crystal & symmetry & case & functional & result \\
\hline
InSBr & P3m1, trigonal & - & r²SCAN+D3(BJ) & frequency of the lowest Γ-point optical mode (negative values denote imaginary frequencies) 65.94 cm^-1; Tr(κL)/3 at 300 K 1.503 W m-1 K-1; κL (⊥ c, 300 K) 1.928 W m-1 K-1; c-axis κ_lat at 300 K 0.654 W m-1 K-1; orientation-averaged phonon thermal conductivity at 300 K for isotopically pure material 1.514 W m-1 K-1 \\
LaZrAg2Sb2 & P-3m1 & - & DFT (PBEsol) & frequency of the lowest Γ-point optical mode (negative values denote imaginary frequencies) 63.39 cm^-1 \\
FrRbAg2Te2 & P-3m1 & at 3 GPa & HSE06 hybrid DFT & frequency of the lowest Γ-point optical mode (negative values denote imaginary frequencies) 44.07 cm^-1 \\
BiSbSe3 & R3m & at 3 GPa & r²SCAN+D3(BJ) & frequency of the lowest Γ-point optical mode (negative values denote imaginary frequencies) 50.94 cm^-1 \\
Ag2CdGeS2Te2 & Fmm2, orthorhombic & - & DFT (PBEsol) & frequency of the lowest Γ-point optical mode (negative values denote imaginary frequencies) 18.39 cm^-1 \\
CsCaI3 & Cmcm, orthorhombic & - & r2SCAN meta-GGA & frequency of the lowest Γ-point optical mode (negative values denote imaginary frequencies) 32.18 cm^-1; mean high-frequency relative permittivity 3.308; direction-averaged n(0) 1.819 \\
KAg2SbSe4 & I-42m, tetragonal & -1% biaxial strain in the (100) plane & MACE-MPA-0 (machine-learned potential) & frequency of the lowest Γ-point optical mode (negative values denote imaginary frequencies) 26.17 cm^-1 \\
SnGe3C2 & Cm & - & DFT (PBEsol) & frequency of the lowest Γ-point optical mode (negative values denote imaginary frequencies) 68.85 cm^-1 \\
HfZr4 & Immm & +1% biaxial strain in the (010) plane & HSE06 hybrid DFT & frequency of the lowest Γ-point optical mode (negative values denote imaginary frequencies) 61.95 cm^-1 \\
ordered Mg0.2Cd0.8S0.4Te0.6 & R3m, rhombohedral & - & HSE06 hybrid DFT & frequency of the lowest Γ-point optical mode (negative values denote imaginary frequencies) 23.88 cm^-1 \\
PtIr2Cu3 & P-6m2 & - & MACE-MPA-0 (machine-learned potential) & frequency of the lowest Γ-point optical mode (negative values denote imaginary frequencies) 42.35 cm^-1 \\
KNaCdTe2 & I-4m2, tetragonal & - & PET-OMat-S (machine-learned potential) & frequency of the lowest Γ-point optical mode (negative values denote imaginary frequencies) 39.77 cm^-1 \\
GeSb2STe3 & R3m & - & r²SCAN+rVV10 & frequency of the lowest Γ-point optical mode (negative values denote imaginary frequencies) 31.77 cm^-1 \\
Ga3AlN2Sb2 & Cmm2 & - & r2SCAN meta-GGA & frequency of the lowest Γ-point optical mode (negative values denote imaginary frequencies) -198.3 cm^-1 \\
ordered PdNiGe0.5Si0.5 & P4mm, tetragonal & - & HSE06 hybrid DFT & frequency of the lowest Γ-point optical mode (negative values denote imaginary frequencies) 118.5 cm^-1 \\
CoNiW2Sb4 & P-3m1, trigonal & - & r2SCAN meta-GGA & frequency of the lowest Γ-point optical mode (negative values denote imaginary frequencies) 79.32 cm^-1 \\